DFT results

tetragonal Ba3S5Te2Zr2 (space group I4/mmm, tetragonal)
functional: r2SCAN+rVV10
remark: without LO-TO splitting
highest zone-center phonon frequency: 378 cm-1

rhombohedral BBa2GaH10 (space group R3m, rhombohedral)
functional: DFT (PBE)
net magnetic moment: 0.00 μB/atom

tetragonal AlNaTe2 (space group I-42d, tetragonal)
functional: r2SCAN+rVV10
net magnetic moment: 0.00 μB/atom

trigonal AgCl6MgY (space group P312, trigonal)
functional: r2SCAN+rVV10
net magnetic moment: 0.00 μB/atom